DFT results

Q: What does DD-PBE0 on HSE06 geometries give for the (V_In–Ga_Zn) defect complex in ZnGaInO4 (P2/m, monoclinic) (Ga and Zn ordered in rows, charge -1, spin 1/2, on the In site with 6 O at a mean 2.19 Å, about Cs symmetry, nucleus: Ga with 5 O at 1.85 to 2.17 Å, 4.63 Å from the atom with the most spin, mean of 2 alike)?
A: The quadrupole coupling eQVzz/h of ⁶⁹Ga is -15.4 MHz and the net spin on the atom (in its Voronoi cell) is 0.000 electrons.

Q: What does HSE06 on r2SCAN geometries give for β-Ga2O3 (C2/m) with Si on 4.17% of the Ga sites (1.6×10²¹ cm⁻³) (periodic array of neutral dopants, site beside 4 O, at the undoped r2SCAN lattice, site symmetry m, no spin-orbit coupling) (remark: this method missed its lab check)?
A: The optical effective mass along a (undoped host with as many electrons in rigid bands) is 0.482 m_e, the optical effective mass along b (undoped host with as many electrons in rigid bands) is 0.460 m_e and the optical effective mass normal to a and b (undoped host with as many electrons in rigid bands) is 0.457 m_e.